Within r2SCAN ΔSCF on r2SCAN+rVV10 geometries, an O atom (bonded to Mo) of intact adsorbed MoOCl4 on α-quartz SiO2(0001) with 9.7 geminal silanols per nm² (coverage 0.70 per nm²) (remark: not checked against measurements; less sure, as electrons probably drifted into a level that the hole pulls down) is found to have a core-level O 1s binding-energy shift (relative to O bonded to Mo in gaseous MoOCl4) of -1.00 eV and a final-state (screening) part of the O 1s shift (relative to O bonded to Mo in gaseous MoOCl4) of -0.83 eV.
Within LAK ΔSCF on r2SCAN geometries, an O atom (of a hydroxyl; neighbours Zn at 2.05 Å (which has 4 O), In at 2.22 Å (5 O), In at 2.25 Å (6 O); H at 0.966 Å; 0.97 Å from the defect) at interstitial H (charge +1; as a hydroxyl; nearest metals Zn at 2.5 Å, In at 2.8 Å, In at 2.8 Å, Ga at 3.0 Å and In at 3.1 Å) in InGaZnO4 (amorphous, quench rate = 270 K/ps) (remark: a learned potential made the glass; without the cell's charged background, about 0.2 eV higher per unit of positive charge) is found to have a core-level O 1s binding-energy shift (relative to its element's mean in the defect-free film) of 1.95 eV.
An O atom (of a hydroxyl; neighbours In at 2.15 Å (which has 5 O), In at 2.17 Å (6 O), In at 2.35 Å (5 O); H at 0.986 Å; 0.99 Å from the defect) at interstitial H (charge -1; as a hydroxyl; nearest metals In at 2.4 Å, In at 2.5 Å, In at 2.6 Å, In at 2.7 Å and In at 2.9 Å) in amorphous In-Ga-Zn oxide (In:Ga:Zn = 10:1:1) was studied in HSE06 ΔSCF on r2SCAN geometries (remark: a learned potential made the glass; the structure isn't a minimum in HSE06; it may ionize in a larger cell; metals trap two of the electrons, and in HSE06 such forms are almost never as stable as charge +1; includes a lasting rearrangement of the glass; without the cell's charged background, about 0.2 eV higher per unit of positive charge), where its core-level O 1s binding-energy shift (relative to its element's mean in the defect-free film) equals 1.55 eV.
An O atom (bonded to 1 Si at 1.67 Å and 1 Hf at 1.92 Å with an angle of 137°; bonded to the added Hf; 2.4 Å into the amorphous SiO2 from the interface) at interstitial Hf (charge -2; 1.1 Å into the amorphous SiO2 from the interface) in a stack of m-phase HfO2(001) on an amorphous SiO2 layer was studied in HSE06 ΔSCF (remark: atoms' shifts narrowly missed their lab check; one small model of the interface; includes a wider rearrangement of the stack; atoms move off their sites), where its core-level O 1s binding-energy shift (relative to the same atom without the defect) equals -3.25 eV.
An O atom (neighbours In at 2.14 Å (which has 6 O), In at 2.15 Å (4 O), In at 2.22 Å (6 O); 2.65 Å from the defect) at interstitial H (charge -1; as H on metal; nearest metals Zn at 1.7 Å, In at 1.8 Å, Zn at 3.0 Å, In at 3.2 Å and In at 3.3 Å) in amorphous In-Zn oxide (In:Zn = 2:1) was studied in LAK ΔSCF on r2SCAN geometries (remark: not checked against measurements; a learned potential made the glass; usually not the lowest form at this charge; without the cell's charged background, about 0.2 eV higher per unit of positive charge), where its core-level O 1s binding-energy shift (relative to its element's mean in the defect-free film) equals 0.06 eV.
An O atom (in C5H11O2; bonded to C, and to Si of the surface) of reacted tBuCOOH (turned into C5H11O2 (with H from the slab, on Si)) on (100)-oriented Si0.5Ge0.5 in the 2×1 dimer reconstruction with one chemisorbed H at every dimer atom (coverage = 0.82/nm2) was studied in PBEsol ΔSCF on r2SCAN+rVV10 geometries (remark: not checked against measurements; one random arrangement of the alloy; other products may be lower), where its core-level O 1s binding-energy shift (relative to O bonded to C in gaseous tBuCOOH) equals -1.60 eV.
An O atom (neighbours Zn at 2.05 Å (which has 4 O), In at 2.15 Å (6 O), In at 2.17 Å (6 O), In at 2.20 Å (3 O); 3.39 Å from the defect) at an O vacancy (charge 0; the missing O was bonded to 1 In and 2 Ga; nearest metals In at 1.5 Å, Ga at 1.7 Å, Ga at 2.8 Å, Zn at 3.2 Å and Zn at 3.3 Å) in amorphous In-Ga-Zn oxide (In:Ga:Zn = 2:1:1) was studied in LAK ΔSCF on r2SCAN geometries (remark: not checked against measurements; a learned potential made the glass), where its core-level O 1s binding-energy shift (relative to its element's mean in the defect-free film) equals -0.20 eV.
Within r2SCAN ΔSCF on r2SCAN+rVV10 geometries, a surface O atom (bonded to H and 3 La; donating an H bond to O; 0.4 Å above the adsorbate-free surface's top heavy atom) beside reacted MeOH (split into CH3O (on La) and H (on La and O)) on bare hexagonal La2O3(0001) (coverage 0.83 per nm²) (remark: its lab check passed, but had no case like this; the substrate's O line converged slowly; other products may be lower; a little less sure, as it converged slowly) is found to have a core-level O 1s binding-energy shift (relative to the substrate's own line) of 2.15 eV and a final-state (screening) part of the O 1s shift (relative to the substrate's own line) of 1.09 eV.
Within PBEsol ΔSCF on r2SCAN+rVV10 geometries, an O atom (bonded to C, and to Al of the surface) of intact adsorbed HCHO on a-Al2O3 functionalized with OH at 7.2 groups/nm² (coverage = 0.90/nm2) (remark: not checked against measurements; one small patch, and a learned potential made the glass; the surface is metastable, as it has a lower form; at best metastable, as a reacted form is lower; less sure, as electrons probably drifted into a level that the hole pulls down) is found to have a core-level O 1s binding-energy shift (relative to O bonded to C in gaseous HCHO) of -0.40 eV.
An O atom (neighbours Ga at 1.76 Å (which has 4 O), Ga at 1.81 Å (4 O); 2.56 Å from the defect) at an O vacancy holding one H (charge -1; as H on metal; the missing O was bonded to 3 Ga; nearest metals Ga at 1.5 Å, Ga at 1.7 Å, Ga at 2.2 Å, Ga at 2.9 Å and Ga at 3.4 Å) in glassy Ga2O3 was studied in LAK ΔSCF on r2SCAN geometries (remark: not checked against measurements; a learned potential made the glass; metals trap two of the electrons, and in HSE06 such forms are almost never as stable as charge +1; includes a lasting rearrangement of the glass; without the cell's charged background, about 0.2 eV higher per unit of positive charge), where its core-level O 1s binding-energy shift (relative to its element's mean in the defect-free film) equals -0.85 eV.
An O atom (bonded to H and C, and to Zn of the surface; accepting an H bond from O, donating an H bond to O) of intact adsorbed EtOH on hydroxylated wurtzite ZnO(0001) (5.6 bridging OH/nm²) (coverage = 0.92/nm2) was studied in PBEsol ΔSCF on r2SCAN+rVV10 geometries (remark: not checked against measurements; the slab has an unscreened polarization field; at best metastable, as a reacted form is lower; a bond of the surface opens), where its core-level O 1s binding-energy shift (relative to O bonded to H and C in gaseous EtOH) equals -3.20 eV.
An O atom (bonded to 2 Hf at 1.92 to 1.97 Å with an angle of 154°; 5.1 Å into the amorphous HfO2 from the interface) in a stack of Si(001)–HfO2 interface was studied in HSE06 ΔSCF (remark: atoms' shifts narrowly missed their lab check; one small model of the interface), where its core-level O 1s binding-energy shift (relative to the mean line inside the amorphous HfO2) equals -1.05 eV.